## hydroxylated wurtzite ZnO(0001) with a bridging OH density of 5.6 × 10¹⁴ cm⁻², surface Zn atom (bonded to 3 O; 1.4 Å below the adsorbate-free surface's top heavy atom) beside intact adsorbed SiH4, coverage 0.92 per nm²
PBEsol ΔSCF on r2SCAN+rVV10 geometries results
remark: its lab check passed, but had no case like this; the slab has an unscreened polarization field; the slab's own field lowers the top's lines by roughly 0.2 eV against the substrate's; at best metastable, as a reacted form is lower; a bond of the surface opens
Zn 2p3/2 BE shift from the substrate signal: 0.46 eV